Calculated properties

Calculations on Te on the S site (site 7 of 8) in HfNbSn2S8 [P3m1] (site fraction 1/24) with r2SCAN-L (remark: doubtful: the cells may differ in a second way, such as a distortion that only some of them made, so their differences needn't come from the stated change) yield a density of states within about 0.4 eV of the Fermi energy of 0.213 states/eV per atom.
Calculations on a neutral Te antisite on the S site (site 3 of 6) in MgZn3S3Te [P3m1] (48 atoms/cell) with hybrid DFT (HSE06) yield a theoretical widest band gap in the vicinity of the Fermi level of 1.499 eV and a theoretical highest occupied to lowest unoccupied eigenvalue gap of 1.499 eV.
With rev-vdW-DF2, we obtain for CaPt2GeSi(100) surface [P4/nmm] (8.5 Å thick layer) (remark: doubtful: it includes the strain energy of another functional's geometry) a surface energy σ of 1.07 J m⁻².
Calculations on Pt3S2Se2Te2(010) surface [Cm] (3.8 Å thick layer) with DFT (r2SCAN) (remark: doubtful: it includes the strain energy of another functional's geometry) yield a surface energy σ of 0.43 J m⁻².
With DFT-PBEsol, we obtain for Te on the I site in Sr2OI2 [Ibam] (site fraction 1/12) a substitution energy of 2.28 eV.
Calculations on Al on the B site in MnB2 [P6/mmm] (site fraction 1/16) with DFT-PBEsol yield a lattice parameter a of 3.059 angstrom, a c lattice constant of 2.883 angstrom, a mean distance between the dopant and its 3 nearest neighbours of 1.993 angstrom and a volumetric strain based on volume per atom of 5.100 %.
With SCAN, we obtain for Ca3N2(10-10) surface [R-3c] (7.1 Å thick layer) an electron affinity (EA) of 2.00 eV.
Calculations on Ga2V2O7(010) surface [C2/m] (4.3 Å thick layer) with HISS yield a largest single-site spin moment (m_max) of 0.820 Bohr magnetons.